Calculated properties

formula & space group & case & theory & remark & result \\
\hline
BaCa$_{2}$Bi$_{2}$ & Cmc2$_{1}$ & - & MACE-MPA-0 (machine-learned potential) & - & cell volume per atom 38.3 Å³/atom \\
β-quartz SiO$_{2}$ & - & - & PBEsol & doubtful & harmonic mean of the directional hole effective masses 2.634 m_e \\
EuPt$_{6}$B$_{4}$ & P$\bar{3}$m1 & - & PBE+U & - & cell volume per atom 15.9 Å³/atom \\
RbVCrO6 & No. 74 & at 2 gigapascals & LDA & - & theoretical band-gap energy 0.71 eV \\
In2GaP3 & P3m1 & +1% biaxial strain in the (0001) plane & PBE & - & cell volume per atom 24.9 Å³/atom \\
ordered Ga$_{0.5}$Al$_{0.5}$P$_{0.75}$As$_{0.25}$ & Amm2 & +2.4% strain applied along the [010] axis & PBE & - & lattice constant a 3.936 angstrom; length of lattice vector b 8.060 angstrom; cell length c 10.99 angstrom; D$_{calc}$ 3.441 g/cm^3; average distance from each atom to its closest neighbor 2.403 angstrom; smallest first-neighbour distance of aluminum 2.393 angstrom \\
ZrAl3-type Pd3Tl & I4/mmm & +1.5% biaxial strain in the (110) plane, other dimensions held & LDA & doubtful & electronic DOS in a window of about ±0.2 eV centered on the Fermi energy 0.334 states/eV per atom \\
ScIn$_{2}$AlO$_{6}$ & Cm & -1% strain applied along the [100] axis & PBE & - & cell volume per atom 13.0 Å³/atom \\
Sc3In2N5 & I4/mmm & - & BLYP & - & theoretical min. direct gap 0.637 eV \\
Al$_{2}$CO & P$\bar{6}$m2 & - & PBEsol & - & cell volume per atom 10.6 Å³/atom \\
Ca$_{2}$ScVO$_{6}$ & I4/m & (001) plane strained biaxially by -2% & HSE06 & - & theoretical min. direct gap 3.068 eV \\
Au$_{2}$BrF & I4$_{1}$md & - & PBE+D3(BJ) & - & Debye temperature from elastic constants 91.31 K \\